First-principles data

1. MgIn2Te4 [I-4]: r2SCAN+rVV10 elastic constant (C16) 0.4 GPa